Computed values

According to HSE06 (partly with r2SCAN force constants) + T-matrix and Boltzmann transport, Co on Si's site in 4H-SiC (P63mc) (4H polytype, hexagonal (h) Si site, charge +1, no free-carrier scattering, 1e20 defects/cm³) (remark: the same calculation in r2SCAN missed its lab check on dopants that give free carriers; the defect's scattering is probably a little low; from a small supercell, whose images affect the defect strongly) has an average rate of phonon scattering by defects at 2 THz from bond-stiffness changes alone of 0.047 ns⁻¹, an average rate of phonon scattering by defects at 3 THz from bond-stiffness changes alone of 0.23 ns⁻¹, an average rate of phonon scattering by defects at 4 THz from bond-stiffness changes alone of 0.71 ns⁻¹, an average rate of phonon scattering by defects at 6 THz from bond-stiffness changes alone of 3.5 ns⁻¹, an average rate of phonon scattering by defects at 8 THz from bond-stiffness changes alone of 21 ns⁻¹ and an average rate of phonon scattering by defects at 12 THz from bond-stiffness changes alone of 46 ns⁻¹.
At the PBEsol (partly with r2SCAN force constants) + T-matrix and Boltzmann transport level, a Zn dopant on a Be site in wurtzite beryllium oxide (-2 charge state, 1 × 10²⁰ defects per cm³, excluding phonon scattering by free carriers) (remark: the same calculation in r2SCAN missed its lab check on dopants that give free carriers; the defect's scattering is probably a little low) shows an average rate of phonon scattering by defects at 3 THz from bond-stiffness changes alone of 12 ns⁻¹, an average rate of phonon scattering by defects at 4 THz from bond-stiffness changes alone of 200 ns⁻¹, an average rate of phonon scattering by defects at 6 THz from bond-stiffness changes alone of 210 ns⁻¹, an average rate of phonon scattering by defects at 8 THz from bond-stiffness changes alone of 170 ns⁻¹, an average rate of phonon scattering by defects at 12 THz from bond-stiffness changes alone of 200 ns⁻¹ and an average rate of phonon scattering by defects at 16 THz from bond-stiffness changes alone of 250 ns⁻¹.
At the r2SCAN + T-matrix and Boltzmann transport level, Cl on N's site in BN (F-43m) (charge +1, 1 unpaired electron, no free-carrier scattering, 1e20 defects/cm³) (remark: this method missed its lab check on dopants that give free carriers; the defect's scattering is probably a little low; leaves out scattering by the defect's spin or reorientation) shows an average rate of phonon scattering by defects at 3 THz from bond-stiffness changes alone of 0.074 ns⁻¹, an average rate of phonon scattering by defects at 4 THz from bond-stiffness changes alone of 0.25 ns⁻¹, an average rate of phonon scattering by defects at 6 THz from bond-stiffness changes alone of 1.4 ns⁻¹, an average rate of phonon scattering by defects at 8 THz from bond-stiffness changes alone of 5.1 ns⁻¹, an average rate of phonon scattering by defects at 12 THz from bond-stiffness changes alone of 38 ns⁻¹ and an average rate of phonon scattering by defects at 16 THz from bond-stiffness changes alone of 130 ns⁻¹.
According to HSE06 (partly with r2SCAN force constants) + T-matrix and Boltzmann transport, a B dopant on a Ga site in β-gallium oxide (C2/m, no. 12) (tetrahedrally coordinated Ga site, neutral charge state, B displaced off-site after relaxation, defect density 1×10^20 cm^-3) (remark: the same calculation in r2SCAN missed its lab check; the longest shear waves are probably too slow) has an average rate of phonon scattering by defects at 1 THz from bond-stiffness changes alone of 0.37 ns⁻¹.
At the r2SCAN + T-matrix and Boltzmann transport level, an Au dopant on a Ga site in rhombohedral indium gallium zinc oxide (ZnInGaO₄) (R3m, no. 160) (ordered structure, neutral charge state, defect concentration 1×10²⁰ cm⁻³) (remark: this method missed its lab check; the real, disordered material conducts heat much less well) shows an average rate of phonon scattering by defects at 0.5 THz from bond-stiffness changes alone of 0.017 ns⁻¹, an average rate of phonon scattering by defects at 1 THz from bond-stiffness changes alone of 0.25 ns⁻¹, an average rate of phonon scattering by defects at 1.5 THz from bond-stiffness changes alone of 1.4 ns⁻¹, an average rate of phonon scattering by defects at 2 THz from bond-stiffness changes alone of 9.2 ns⁻¹, an average rate of phonon scattering by defects at 3 THz from bond-stiffness changes alone of 56 ns⁻¹ and an average rate of phonon scattering by defects at 4 THz from bond-stiffness changes alone of 49 ns⁻¹.
According to PBEsol (partly with r2SCAN force constants) + T-matrix and Boltzmann transport, a Re dopant on an Al site in alpha-alumina (R3̄c, no. 167) (defect density 1e20 cm-3, +1 charge state, 3 unpaired spins, electron-phonon scattering not included) (remark: the same calculation in r2SCAN missed its lab check on dopants that give free carriers; the defect's scattering is probably a little low; leaves out scattering by the defect's spin or reorientation) has an average rate of phonon scattering by defects at 2 THz from bond-stiffness changes alone of 0.37 ns⁻¹, an average rate of phonon scattering by defects at 3 THz from bond-stiffness changes alone of 2.0 ns⁻¹, an average rate of phonon scattering by defects at 4 THz from bond-stiffness changes alone of 6.3 ns⁻¹, an average rate of phonon scattering by defects at 6 THz from bond-stiffness changes alone of 30 ns⁻¹, an average rate of phonon scattering by defects at 8 THz from bond-stiffness changes alone of 50 ns⁻¹ and an average rate of phonon scattering by defects at 12 THz from bond-stiffness changes alone of 110 ns⁻¹.
At the PBEsol (partly with r2SCAN force constants) + T-matrix and Boltzmann transport level, a Zn interstitial defect in cubic diamond (carbon) (uncharged defects, concentration 1×10^20 cm^-3) (remark: the same calculation in r2SCAN missed its lab check; from a small supercell, whose images affect the defect strongly) shows an average rate of phonon scattering by defects at 4 THz from bond-stiffness changes alone of 0.69 ns⁻¹, an average rate of phonon scattering by defects at 6 THz from bond-stiffness changes alone of 4.0 ns⁻¹, an average rate of phonon scattering by defects at 8 THz from bond-stiffness changes alone of 16 ns⁻¹, an average rate of phonon scattering by defects at 12 THz from bond-stiffness changes alone of 220 ns⁻¹, an average rate of phonon scattering by defects at 16 THz from bond-stiffness changes alone of 200 ns⁻¹ and an average rate of phonon scattering by defects at 24 THz from bond-stiffness changes alone of 140 ns⁻¹.
According to HSE06 (partly with r2SCAN force constants) + T-matrix and Boltzmann transport, Pb on Al's site in wurtzite AlN (P63mc) (charge +1, no free-carrier scattering, 1e20 defects/cm³) (remark: the same calculation in r2SCAN missed its lab check on dopants that give free carriers; the defect's scattering is probably a little low; from a small supercell, whose images affect the defect strongly) has an average rate of phonon scattering by defects at 2 THz from bond-stiffness changes alone of 0.12 ns⁻¹, an average rate of phonon scattering by defects at 3 THz from bond-stiffness changes alone of 0.78 ns⁻¹, an average rate of phonon scattering by defects at 4 THz from bond-stiffness changes alone of 3.1 ns⁻¹, an average rate of phonon scattering by defects at 6 THz from bond-stiffness changes alone of 47 ns⁻¹, an average rate of phonon scattering by defects at 8 THz from bond-stiffness changes alone of 73 ns⁻¹ and an average rate of phonon scattering by defects at 12 THz from bond-stiffness changes alone of 27 ns⁻¹.
According to HSE06 (partly with r2SCAN force constants) + T-matrix and Boltzmann transport, a vanadium dopant on a Si site in zincblende GeSi (ordered approximant, q = -1 defect with 2 unpaired e⁻, 1E20 defects/cc, free-carrier scattering not included) (remark: the same calculation in r2SCAN missed its lab check on dopants that give free carriers; leaves out scattering by the defect's spin or reorientation; from a small supercell, whose images affect the defect strongly; the real, disordered material conducts heat much less well) has an average rate of phonon scattering by defects at 0.5 THz from bond-stiffness changes alone of 0.030 ns⁻¹, an average rate of phonon scattering by defects at 1 THz from bond-stiffness changes alone of 0.53 ns⁻¹, an average rate of phonon scattering by defects at 1.5 THz from bond-stiffness changes alone of 3.5 ns⁻¹, an average rate of phonon scattering by defects at 2 THz from bond-stiffness changes alone of 20 ns⁻¹, an average rate of phonon scattering by defects at 3 THz from bond-stiffness changes alone of 140 ns⁻¹ and an average rate of phonon scattering by defects at 4 THz from bond-stiffness changes alone of 72 ns⁻¹.
At the HSE06 (partly with r2SCAN force constants) + T-matrix and Boltzmann transport level, a F dopant on an As site in zincblende gallium arsenide (F4̄3m, no. 216) (off-centre F configuration, q = +2, n_def = 1 × 10^20 cm^-3, phonon–electron scattering omitted) (remark: the same calculation in r2SCAN missed its lab check on dopants that give free carriers; the defect's scattering is probably a little low) shows an average rate of phonon scattering by defects at 0.5 THz from bond-stiffness changes alone of 0.17 ns⁻¹, an average rate of phonon scattering by defects at 1 THz from bond-stiffness changes alone of 3.8 ns⁻¹, an average rate of phonon scattering by defects at 1.5 THz from bond-stiffness changes alone of 47 ns⁻¹, an average rate of phonon scattering by defects at 2 THz from bond-stiffness changes alone of 98 ns⁻¹, an average rate of phonon scattering by defects at 3 THz from bond-stiffness changes alone of 78 ns⁻¹ and an average rate of phonon scattering by defects at 4 THz from bond-stiffness changes alone of 110 ns⁻¹.
According to PBEsol (partly with r2SCAN force constants) + T-matrix and Boltzmann transport, a Be substitutional in silicon-I (-2 charge state, 1 × 10²⁰ defects per cm³, excluding phonon scattering by free carriers) (remark: the same calculation in r2SCAN missed its lab check on dopants that give free carriers) has an average rate of phonon scattering by defects at 1 THz from bond-stiffness changes alone of 0.029 ns⁻¹, an average rate of phonon scattering by defects at 1.5 THz from bond-stiffness changes alone of 0.16 ns⁻¹, an average rate of phonon scattering by defects at 2 THz from bond-stiffness changes alone of 0.56 ns⁻¹, an average rate of phonon scattering by defects at 3 THz from bond-stiffness changes alone of 12 ns⁻¹, an average rate of phonon scattering by defects at 4 THz from bond-stiffness changes alone of 38 ns⁻¹ and an average rate of phonon scattering by defects at 6 THz from bond-stiffness changes alone of 34 ns⁻¹.
At the PBEsol (partly with r2SCAN force constants) + T-matrix and Boltzmann transport level, an In dopant on a Mg site in rocksalt magnesium oxide (+1 charge state, 1 × 10²⁰ defects per cm³, excluding phonon scattering by free carriers) (remark: the same calculation in r2SCAN missed its lab check on dopants that give free carriers; the defect's scattering is probably a little low) shows an average rate of phonon scattering by defects at 2 THz from bond-stiffness changes alone of 0.068 ns⁻¹, an average rate of phonon scattering by defects at 3 THz from bond-stiffness changes alone of 0.36 ns⁻¹, an average rate of phonon scattering by defects at 4 THz from bond-stiffness changes alone of 1.2 ns⁻¹, an average rate of phonon scattering by defects at 6 THz from bond-stiffness changes alone of 6.2 ns⁻¹, an average rate of phonon scattering by defects at 8 THz from bond-stiffness changes alone of 30 ns⁻¹ and an average rate of phonon scattering by defects at 12 THz from bond-stiffness changes alone of 150 ns⁻¹.